{"formula": "MgNiSnO4", "sg": "Imma", "xc": "r²SCAN+U", "rms displacement at 298 K (Mg, a) [Å]": 0.071, "rms displacement at 298 K (Mg, b) [Å]": 0.073, "rms displacement at 298 K (Mg, c) [Å]": 0.072, "rms displacement at 298 K (Ni, a) [Å]": 0.066, "rms displacement at 298 K (Ni, b) [Å]": 0.067, "rms displacement at 298 K (Ni, c) [Å]": 0.065}
{"formula": "KGeH", "sg": "P2₁/m", "xc": "r²SCAN+rVV10", "rms displacement at 298 K (H, a) [Å]": 0.160, "rms displacement at 298 K (H, b) [Å]": 0.200, "rms displacement at 298 K (H, c) [Å]": 0.217}
{"formula": "fluoro-tremolite Ca₂Mg₅Si₈O₂₂F₂", "xc": "r²SCAN", "rms displacement at 298 K (Ca, a) [Å]": 0.087, "rms displacement at 298 K (Ca, b) [Å]": 0.077, "rms displacement at 298 K (Ca, c) [Å]": 0.085, "rms displacement at 298 K (Mg, a) [Å]": 0.076, "rms displacement at 298 K (Mg, b) [Å]": 0.070, "rms displacement at 298 K (Mg, c) [Å]": 0.068}
{"formula": "BiCoO(AsO4)", "sg": "P-1", "xc": "r²SCAN+U", "rms displacement at 298 K (Bi, a) [Å]": 0.087, "rms displacement at 298 K (Bi, b) [Å]": 0.074, "rms displacement at 298 K (Bi, c) [Å]": 0.089, "rms displacement at 298 K (Co, a) [Å]": 0.080, "rms displacement at 298 K (Co, b) [Å]": 0.099, "rms displacement at 298 K (Co, c) [Å]": 0.089}
{"formula": "LaCr₃(BO₃)₄", "sg": "R32", "xc": "r²SCAN+U", "rms displacement at 298 K (La, c) [Å]": 0.081, "rms displacement at 298 K (La, perpendicular to c) [Å]": 0.077, "rms displacement at 298 K (Cr, c) [Å]": 0.063, "rms displacement at 298 K (Cr, perpendicular to c) [Å]": 0.056, "rms displacement at 298 K (B, c) [Å]": 0.076, "rms displacement at 298 K (B, perpendicular to c) [Å]": 0.064}
{"formula": "CaIn₂As₂", "sg": "R-3m", "xc": "r²SCAN+rVV10", "rms displacement at 298 K (Ca, c) [Å]": 0.113, "rms displacement at 298 K (Ca, perpendicular to c) [Å]": 0.104, "rms displacement at 298 K (In, c) [Å]": 0.103, "rms displacement at 298 K (In, perpendicular to c) [Å]": 0.105, "rms displacement at 298 K (As, c) [Å]": 0.108, "rms displacement at 298 K (As, perpendicular to c) [Å]": 0.092}
{"formula": "C9H14AgN5S3", "sg": "P63/m", "xc": "r²SCAN+rVV10", "rms displacement at 298 K (H, c) [Å]": 0.189, "rms displacement at 298 K (H, perpendicular to c) [Å]": 0.217, "rms displacement at 298 K (S, c) [Å]": 0.179, "rms displacement at 298 K (S, perpendicular to c) [Å]": 0.159}
{"formula": "ordered ZnGe₀.₅Si₀.₅N₂", "sg": "P2₁", "xc": "r²SCAN", "rms displacement at 298 K (Zn, a) [Å]": 0.069, "rms displacement at 298 K (Zn, b) [Å]": 0.068, "rms displacement at 298 K (Zn, c) [Å]": 0.067, "rms displacement at 298 K (Ge, a) [Å]": 0.052, "rms displacement at 298 K (Ge, b) [Å]": 0.054, "rms displacement at 298 K (Ge, c) [Å]": 0.053}
{"formula": "Th₂B₂C₃", "sg": "Pnnm", "xc": "r²SCAN", "rms displacement at 298 K (C, a) [Å]": 0.073, "rms displacement at 298 K (C, b) [Å]": 0.064, "rms displacement at 298 K (C, c) [Å]": 0.084}
{"formula": "ordered Cs₀.₅Rb₁.₅MgPb", "sg": "Pm", "xc": "r²SCAN", "rms displacement at 298 K (Mg, a) [Å]": 0.202, "rms displacement at 298 K (Mg, b) [Å]": 0.171, "rms displacement at 298 K (Mg, c) [Å]": 0.203, "rms displacement at 298 K (Pb, a) [Å]": 0.213, "rms displacement at 298 K (Pb, b) [Å]": 0.173, "rms displacement at 298 K (Pb, c) [Å]": 0.206}
{"formula": "AlVO3", "sg": "P21/m", "xc": "r²SCAN+U", "rms displacement at 298 K (Al, a) [Å]": 0.068, "rms displacement at 298 K (Al, b) [Å]": 0.057, "rms displacement at 298 K (Al, c) [Å]": 0.062, "rms displacement at 298 K (V, a) [Å]": 0.056, "rms displacement at 298 K (V, b) [Å]": 0.057, "rms displacement at 298 K (V, c) [Å]": 0.063}
{"formula": "Cu₂HgGeSe₃S", "sg": "Cm", "xc": "r²SCAN", "rms displacement at 298 K (S, a) [Å]": 0.105, "rms displacement at 298 K (S, b) [Å]": 0.105, "rms displacement at 298 K (S, c) [Å]": 0.101}
{"formula": "Sr2AgF8", "sg": "Immm", "xc": "r²SCAN", "rms displacement at 298 K (Ag, a) [Å]": 0.102, "rms displacement at 298 K (Ag, b) [Å]": 0.077, "rms displacement at 298 K (Ag, c) [Å]": 0.082, "rms displacement at 298 K (Sr, a) [Å]": 0.096, "rms displacement at 298 K (Sr, b) [Å]": 0.093, "rms displacement at 298 K (Sr, c) [Å]": 0.096}
{"formula": "CuSO4·H2O", "sg": "P-1", "xc": "r²SCAN", "rms displacement at 298 K (Cu, a) [Å]": 0.092, "rms displacement at 298 K (Cu, b) [Å]": 0.103, "rms displacement at 298 K (Cu, c) [Å]": 0.102, "rms displacement at 298 K (H, a) [Å]": 0.151, "rms displacement at 298 K (H, b) [Å]": 0.184, "rms displacement at 298 K (H, c) [Å]": 0.154}
{"formula": "RuSbS", "sg": "P2₁/c", "xc": "r²SCAN", "rms displacement at 298 K (S, a) [Å]": 0.061, "rms displacement at 298 K (S, b) [Å]": 0.061, "rms displacement at 298 K (S, c) [Å]": 0.061}
{"formula": "InV(PO₄)₂", "sg": "C2/m", "xc": "r²SCAN+U", "rms displacement at 298 K (In, a) [Å]": 0.073, "rms displacement at 298 K (In, b) [Å]": 0.085, "rms displacement at 298 K (In, c) [Å]": 0.061, "rms displacement at 298 K (V, a) [Å]": 0.066, "rms displacement at 298 K (V, b) [Å]": 0.070, "rms displacement at 298 K (V, c) [Å]": 0.059}
{"formula": "MgZnNiF6", "sg": "P-31c", "xc": "r²SCAN+U", "rms displacement at 298 K (Mg, c) [Å]": 0.090, "rms displacement at 298 K (Mg, perpendicular to c) [Å]": 0.075, "rms displacement at 298 K (Zn, c) [Å]": 0.097, "rms displacement at 298 K (Zn, perpendicular to c) [Å]": 0.075, "rms displacement at 298 K (Ni, c) [Å]": 0.071, "rms displacement at 298 K (Ni, perpendicular to c) [Å]": 0.072}
{"formula": "ordered TiGe₀.₂₅Si₁.₇₅", "sg": "P-1", "xc": "r²SCAN", "rms displacement at 298 K (Ti, a) [Å]": 0.058, "rms displacement at 298 K (Ti, b) [Å]": 0.059, "rms displacement at 298 K (Ti, c) [Å]": 0.057, "rms displacement at 298 K (Ge, a) [Å]": 0.058, "rms displacement at 298 K (Ge, b) [Å]": 0.074, "rms displacement at 298 K (Ge, c) [Å]": 0.062}
{"formula": "stannite CuZn2InS4", "sg": "I-42m", "xc": "r²SCAN", "rms displacement at 298 K (Cu, c) [Å]": 0.120, "rms displacement at 298 K (Cu, perpendicular to c) [Å]": 0.125, "rms displacement at 298 K (Zn, c) [Å]": 0.106, "rms displacement at 298 K (Zn, perpendicular to c) [Å]": 0.106, "rms displacement at 298 K (In, c) [Å]": 0.097, "rms displacement at 298 K (In, perpendicular to c) [Å]": 0.099}
{"formula": "Ni₂PdTiO₆", "sg": "R3", "xc": "r²SCAN+U", "rms displacement at 298 K (Ni, c) [Å]": 0.066, "rms displacement at 298 K (Ni, perpendicular to c) [Å]": 0.063, "rms displacement at 298 K (Pd, c) [Å]": 0.049, "rms displacement at 298 K (Pd, perpendicular to c) [Å]": 0.048, "rms displacement at 298 K (Ti, c) [Å]": 0.060, "rms displacement at 298 K (Ti, perpendicular to c) [Å]": 0.062}
{"formula": "MnVF5·2H2O", "sg": "Imma", "xc": "r²SCAN+U", "rms displacement at 298 K (O, a) [Å]": 0.135, "rms displacement at 298 K (O, b) [Å]": 0.220, "rms displacement at 298 K (O, c) [Å]": 0.122, "rms displacement at 298 K (H, a) [Å]": 0.173, "rms displacement at 298 K (H, b) [Å]": 0.236, "rms displacement at 298 K (H, c) [Å]": 0.179}
{"formula": "CuNbO₃F", "sg": "P-1", "xc": "r²SCAN", "rms displacement at 298 K (Cu, a) [Å]": 0.107, "rms displacement at 298 K (Cu, b) [Å]": 0.098, "rms displacement at 298 K (Cu, c) [Å]": 0.067, "rms displacement at 298 K (Nb, a) [Å]": 0.063, "rms displacement at 298 K (Nb, b) [Å]": 0.075, "rms displacement at 298 K (Nb, c) [Å]": 0.063}
{"formula": "monazite-type CaSeO₄", "xc": "r²SCAN", "rms displacement at 298 K (Ca, a) [Å]": 0.101, "rms displacement at 298 K (Ca, b) [Å]": 0.095, "rms displacement at 298 K (Ca, c) [Å]": 0.097, "rms displacement at 298 K (Se, a) [Å]": 0.077, "rms displacement at 298 K (Se, b) [Å]": 0.081, "rms displacement at 298 K (Se, c) [Å]": 0.079}
{"formula": "BaCaGe", "sg": "Pnma", "xc": "r²SCAN", "rms displacement at 298 K (Ba, a) [Å]": 0.126, "rms displacement at 298 K (Ba, b) [Å]": 0.131, "rms displacement at 298 K (Ba, c) [Å]": 0.129, "rms displacement at 298 K (Ca, a) [Å]": 0.115, "rms displacement at 298 K (Ca, b) [Å]": 0.112, "rms displacement at 298 K (Ca, c) [Å]": 0.119}
{"formula": "Ca₂GaVO₆", "sg": "P2₁/c", "xc": "r²SCAN", "rms displacement at 298 K (Ca, a) [Å]": 0.085, "rms displacement at 298 K (Ca, b) [Å]": 0.087, "rms displacement at 298 K (Ca, c) [Å]": 0.086, "rms displacement at 298 K (Ga, a) [Å]": 0.062, "rms displacement at 298 K (Ga, b) [Å]": 0.062, "rms displacement at 298 K (Ga, c) [Å]": 0.063}
{"formula": "Ba3GeO", "sg": "Pnma", "xc": "r²SCAN+rVV10", "rms displacement at 298 K (O, a) [Å]": 0.112, "rms displacement at 298 K (O, b) [Å]": 0.114, "rms displacement at 298 K (O, c) [Å]": 0.114}
{"formula": "CaIr2P2", "sg": "P3221", "xc": "r²SCAN", "rms displacement at 298 K (Ca, c) [Å]": 0.097, "rms displacement at 298 K (Ca, perpendicular to c) [Å]": 0.097, "rms displacement at 298 K (Ir, c) [Å]": 0.061, "rms displacement at 298 K (Ir, perpendicular to c) [Å]": 0.068, "rms displacement at 298 K (P, c) [Å]": 0.067, "rms displacement at 298 K (P, perpendicular to c) [Å]": 0.071}
{"formula": "H-LaBO₃", "xc": "r²SCAN", "rms displacement at 298 K (La, a) [Å]": 0.069, "rms displacement at 298 K (La, b) [Å]": 0.075, "rms displacement at 298 K (La, c) [Å]": 0.084, "rms displacement at 298 K (B, a) [Å]": 0.080, "rms displacement at 298 K (B, b) [Å]": 0.075, "rms displacement at 298 K (B, c) [Å]": 0.089}
{"formula": "hexagonal Ho(OH)₃", "xc": "r²SCAN", "rms displacement at 298 K (Ho, c) [Å]": 0.064, "rms displacement at 298 K (Ho, perpendicular to c) [Å]": 0.080, "rms displacement at 298 K (O, c) [Å]": 0.096, "rms displacement at 298 K (O, perpendicular to c) [Å]": 0.092, "rms displacement at 298 K (H, c) [Å]": 0.234, "rms displacement at 298 K (H, perpendicular to c) [Å]": 0.154}
{"formula": "Na₂Cu(OH)₄", "sg": "Pna2₁", "xc": "r²SCAN", "rms displacement at 298 K (O, a) [Å]": 0.122, "rms displacement at 298 K (O, b) [Å]": 0.125, "rms displacement at 298 K (O, c) [Å]": 0.101, "rms displacement at 298 K (H, a) [Å]": 0.182, "rms displacement at 298 K (H, b) [Å]": 0.187, "rms displacement at 298 K (H, c) [Å]": 0.147}
{"formula": "LaVO₄", "sg": "P2₁/c", "xc": "r²SCAN", "rms displacement at 298 K (O, a) [Å]": 0.102, "rms displacement at 298 K (O, b) [Å]": 0.105, "rms displacement at 298 K (O, c) [Å]": 0.103}
{"formula": "Sr2MnAsO6", "sg": "I4/m", "xc": "r²SCAN+U", "rms displacement at 298 K (O, c) [Å]": 0.089, "rms displacement at 298 K (O, perpendicular to c) [Å]": 0.080}